First-principles data

Compound  Case  Theory  Remark  Result
intermediate of H$_2$PO$_4$⁻-mediated Si-O bond cleavage in Si(CH$_3$)(OH)$_2$-OSi(OH)$_3$, a cluster model of low-k organosilicate glass, in aqueous solution  3 further explicit waters, etchant at 1 mol/L, associative path; at this point: adduct  ωB97M-V/SMD//B3LYP-D4  -  Si-O Wiberg bond order (bond to the leaving group) 0.65; intrinsic atomic orbital charge on the central Si 1.78 e; intrinsic atomic orbital charge on the leaving O -1.02 e
intermediate in the aqueous cleavage of the Si-O bond of Si(OH)3-OH by water (helped by acetic acid)  3 further explicit waters, etchant at 1 mol/L, associative path; at this point: adduct  ωB97M-V/SMD//B3LYP-D4  -  Si-O Wiberg bond order (bond to the leaving group) 0.36; intrinsic atomic orbital charge on the central Si 1.88 e; intrinsic atomic orbital charge on the leaving O -0.72 e
the intermediate in the aqueous cleavage of the Si-O bond of SiF3-OSiH3 (a cluster model of SiO2) by F⁻  no further explicit waters, etchant at 1 mol/L, associative path; at this point: adduct  ωB97M-V/SMD//B3LYP-D4  -  Si-O Wiberg bond order (bond to the leaving group) 0.68; intrinsic atomic orbital charge on the central Si 2.05 e; intrinsic atomic orbital charge on the leaving O -1.03 e
second transition state in the aqueous cleavage of the Si-O bond of Si(OH)3-OB(OH)3⁻ (a cluster model of borosilicate glass) by HF with H3PO4  3 further explicit waters, etchant at 1 mol/L, its parts already together, associative path; at this point: H transfer  ωB97M-V/SMD//B3LYP-D4  -  Si-O Wiberg bond order (bond to the leaving group) 0.52; intrinsic atomic orbital charge on the central Si 1.91 e; intrinsic atomic orbital charge on the leaving O -0.83 e
water-solvated SiF$_3$-OTi(OH)$_3$  prior to attack on the bond marked by the dash  ωB97M-V/SMD//B3LYP-D4  -  Si-O Wiberg bond order (bond to the leaving group) 0.87; intrinsic atomic orbital charge on the central Si 2.13 e; intrinsic atomic orbital charge on the leaving O -0.95 e; HOMO energy -11.841 eV; LUMO energy (may be a diffuse state) 0.513 eV
first transition state for cleavage of the Si–O bond in the SiO$_2$ cluster model SiF$_3$-OSi(OH)$_3$ by HF$_2$⁻ in aqueous solution  no further explicit waters, etchant at 1 mol/L, associative path; at this point: Si-F forms and H transfer  ωB97M-V/SMD//B3LYP-D4  -  Si-O Wiberg bond order (bond to the leaving group) 0.77; intrinsic atomic orbital charge on the central Si 2.11 e; intrinsic atomic orbital charge on the leaving O -1.02 e; Si-F Wiberg bond order (forming bond) 0.14
second transition state for Si–O bond breaking in SiGe wet etching by aqueous F⁻ (cluster model SiH(GeH$_3$)$_2$-OH)  3 further explicit waters, etchant at 1 mol/L, associative path; at this point: Si-O breaks and 2 H transfers  ωB97M-V/SMD//B3LYP-D4  -  Si-O Wiberg bond order (bond to the leaving group) 0.15; intrinsic atomic orbital charge on the central Si 0.80 e; intrinsic atomic orbital charge on the leaving O -0.76 e
the intermediate in the aqueous cleavage of the Si-O bond of Si(CH3)(OH)2-OSiH3 (a cluster model of a low-k organosilicate) by H3PO4  6 further explicit waters, etchant at 1 mol/L, associative path; at this point: adduct  ωB97M-V/SMD//B3LYP-D4  a structure keeps a stray imaginary mode  Si-O Wiberg bond order (bond to the leaving group) 0.30; intrinsic atomic orbital charge on the central Si 1.77 e; intrinsic atomic orbital charge on the leaving O -0.85 e
first transition state in the aqueous cleavage of the Si-O bond of Si(OSiH3)3-OH (a cluster model of SiO2) by HO2⁻ (keeping its O-O bond)  3 further explicit waters, etchant at 1 mol/L, associative path; at this point: Si-O forms  ωB97M-V/SMD//B3LYP-D4  -  Si-O Wiberg bond order (forming bond) 0.18
SiGe model cluster SiH$_2$(GeH$_3$)-OH at the second transition state of its silicon–oxygen bond scission by HF in aqueous medium  3 further explicit waters, etchant at 1 mol/L, associative path; at this point: 2 H transfers  ωB97M-V/SMD//B3LYP-D4  -  Si-O Wiberg bond order (bond to the leaving group) 0.51; intrinsic atomic orbital charge on the central Si 0.95 e; intrinsic atomic orbital charge on the leaving O -0.90 e
second transition state in the aqueous cleavage of the Si-O bond of Si(OH)3-OPO(OH)2 (a cluster model of phosphosilicate glass) by H2F3⁻  3 further explicit waters, etchant at 1 mol/L, associative path; at this point: 2 H transfers  ωB97M-V/SMD//B3LYP-D4  -  Si-O Wiberg bond order (bond to the leaving group) 0.59; intrinsic atomic orbital charge on the central Si 1.92 e; intrinsic atomic orbital charge on the leaving O -0.98 e
fifth transition state in the aqueous cleavage of the Si-O bond of SiF3-OTi(OH)3 (a cluster model of a silicate of Ti) by HF  3 further explicit waters, etchant at 1 mol/L, associative path; at this point: Si-O breaks  ωB97M-V/SMD//B3LYP-D4  -  Si-O Wiberg bond order (bond to the leaving group) 0.11; intrinsic atomic orbital charge on the central Si 2.02 e; intrinsic atomic orbital charge on the leaving O -0.76 e
first transition state in the aqueous cleavage of the Si-O bond of Si(OH)3-OPO(OH)2 (a cluster model of phosphosilicate glass) by water (helped by NH3)  3 further explicit waters, etchant at 1 mol/L, associative path; at this point: Si-O forms and H transfer  ωB97M-V/SMD//B3LYP-D4  -  Si-O Wiberg bond order (bond to the leaving group) 0.60; intrinsic atomic orbital charge on the central Si 1.88 e; intrinsic atomic orbital charge on the leaving O -0.99 e; Si-O Wiberg bond order (forming bond) 0.46
first transition state in the aqueous cleavage of the Si-O bond of Si-OH at a corner of the cube Si8O12, whose other corners bear H (a cluster model of SiO2) by water  3 further explicit waters, in pure water, associative path; at this point: Si-O forms  ωB97M-V/SMD//B3LYP-D4  -  Si-O Wiberg bond order (bond to the leaving group) 0.73; intrinsic atomic orbital charge on the central Si 1.91 e; intrinsic atomic orbital charge on the leaving O -0.87 e; Si-O Wiberg bond order (forming bond) 0.23
second transition state in the aqueous cleavage of the Si-O bond of Si(CF3)(OH)2-OSiH3 (a cluster model of a low-k film or a silane's monolayer) by water  3 further explicit waters, in pure water, associative path; at this point: H transfer  ωB97M-V/SMD//B3LYP-D4  -  Si-O Wiberg bond order (bond to the leaving group) 0.66; intrinsic atomic orbital charge on the central Si 1.75 e; intrinsic atomic orbital charge on the leaving O -1.02 e
second intermediate in the aqueous cleavage of the Si-O bond of Si(OH)F2-OH by water (helped by H3PO4)  3 further explicit waters, etchant at 1 mol/L, associative path; at this point: adduct  ωB97M-V/SMD//B3LYP-D4  a structure keeps a stray imaginary mode  Si-O Wiberg bond order (bond to the leaving group) 0.73; intrinsic atomic orbital charge on the central Si 1.96 e; intrinsic atomic orbital charge on the leaving O -0.92 e
second transition state in the aqueous acid hydrolysis of the Si-O bond of Si(OH)$_2$F-OSi(OH)$_3$ (a cluster model of SiO$_2$) by H$_3$O⁺  6 further explicit waters, etchant at 1 mol/L, associative path; at this point: H transfer  ωB97M-V/SMD//B3LYP-D4  -  Si-O Wiberg bond order (bond to the leaving group) 0.41; intrinsic atomic orbital charge on the central Si 1.93 e; intrinsic atomic orbital charge on the leaving O -0.89 e
intermediate in the aqueous cleavage of the Si-O bond of Si(OH)3-OGe(OH)3 (a cluster model of SiGe's oxide) by water (helped by NH3)  3 further explicit waters, etchant at 1 mol/L, associative path; at this point: adduct  ωB97M-V/SMD//B3LYP-D4  -  Si-O Wiberg bond order (bond to the leaving group) 0.50; intrinsic atomic orbital charge on the central Si 1.86 e; intrinsic atomic orbital charge on the leaving O -0.97 e
the intermediate in the aqueous cleavage of the Si-O bond of Si(OH)3-OSiH3 (a cluster model of SiO2) by H3PO4  4 further explicit waters, etchant at 1 mol/L, associative path; at this point: adduct  ωB97M-V/SMD//B3LYP-D4  -  Si-O Wiberg bond order (bond to the leaving group) 0.59; intrinsic atomic orbital charge on the central Si 1.87 e; intrinsic atomic orbital charge on the leaving O -1.04 e
second intermediate in the aqueous cleavage of the Si-O bond of SiF3-OZr(OH)3 (a cluster model of a silicate of Zr) by OH⁻  3 further explicit waters, etchant at 1 mol/L, associative path; at this point: adduct  ωB97M-V/SMD//B3LYP-D4  -  Si-O Wiberg bond order (bond to the leaving group) 0.65; intrinsic atomic orbital charge on the central Si 2.00 e; intrinsic atomic orbital charge on the leaving O -0.87 e
the second transition state in the aqueous cleavage of the Si-O bond of SiF3-OHf(OH)3 (a cluster model of a silicate of Hf) by water  3 further explicit waters, in pure water, associative path; at this point: 2 H transfers  ωB97M-V/SMD//B3LYP-D4  -  Si-O Wiberg bond order (bond to the leaving group) 0.69; intrinsic atomic orbital charge on the central Si 1.99 e; intrinsic atomic orbital charge on the leaving O -0.95 e
first intermediate in the aqueous cleavage of the Si-O bond of Si(OSi(OH)3)F2-OSi(OH)3 (a cluster model of SiO2) by acid hydrolysis with H3O⁺  3 further explicit waters, etchant at 1 mol/L, associative path; at this point: adduct  ωB97M-V/SMD//B3LYP-D4  -  Si-O Wiberg bond order (bond to the leaving group) 0.69; intrinsic atomic orbital charge on the central Si 2.01 e; intrinsic atomic orbital charge on the leaving O -1.02 e
first transition state in the aqueous cleavage of the Si-O bond of Si(CF3)(OH)2-OSiH3 (a cluster model of a low-k film or a silane's monolayer) by water (helped by H3PO4)  3 further explicit waters, etchant at 1 mol/L, associative path; at this point: Si-O forms  ωB97M-V/SMD//B3LYP-D4  -  Si-O Wiberg bond order (bond to the leaving group) 0.72; intrinsic atomic orbital charge on the central Si 1.76 e; intrinsic atomic orbital charge on the leaving O -1.01 e; Si-O Wiberg bond order (forming bond) 0.22
first transition state in the aqueous cleavage of the Si-O bond of Si(OH)3-OH by OH⁻  no further explicit waters, etchant at 1 mol/L, associative path; at this point: Si-O forms  ωB97M-V/SMD//B3LYP-D4  -  Si-O Wiberg bond order (bond to the leaving group) 0.72; intrinsic atomic orbital charge on the central Si 1.91 e; intrinsic atomic orbital charge on the leaving O -0.95 e; Si-O Wiberg bond order (forming bond) 0.21